First-principles data

At the DFT (PBEsol) level, cadmium replacing antimony (Cd$_\text{Sb}$) in SnPt$_{5}$Sb (P4/mmm, tetragonal) (1 in 4) shows a substitutional energy of 0.4 eV.
According to DFT (PBEsol), yttrium replacing zirconium (Y$_\text{Zr}$) in InZrSb$_{2}$ (Amm2, orthorhombic) (1 in 6) has a substitutional energy of -0.7 eV.